Calculated properties

dimolybdenum nitride (space group I4_1/amd), randomly distributed N vacancies, 12.0 per 100 lattice sites, or 36% of the N sites; GGA-PBEsol (remark: the perfect host distorts too; even the perfect host changes shape in PBEsol, so it may not keep this structure; a cell changed shape, which a film might not allow); typical nearest-neighbor distance d(N–N): 2.81 Å; typical dNN(N→Mo): 2.07 Å; typical nearest-neighbor distance d(Mo–Mo): 2.69 Å
nickel disilicide (space group Fm-3m), randomly distributed N interstitials, 2.9 per 100 lattice sites; GGA-PBEsol; typical nearest-neighbor distance d(N–N): 4.75 Å; typical dNN(N→Ni): 1.86 Å; typical dNN(N→Si): 1.70 Å; typical nearest-neighbor distance d(Ni–Ni): 3.72 Å; typical dNN(Ni→Si): 2.30 Å; typical nearest-neighbor distance d(Si–Si): 2.62 Å
Ta30Al45N25 in amorphous form, melt-quenched; GGA-PBEsol (remark: a learned potential made the glass); typical dNN(N–N): 2.74 Å; representative nearest-Ta distance for N atoms: 2.08 Å; representative nearest-Al distance for N atoms: 1.92 Å; typical dNN(Ta–Ta): 2.84 Å; representative nearest-Al distance for Ta atoms: 2.74 Å; typical dNN(Al–Al): 2.63 Å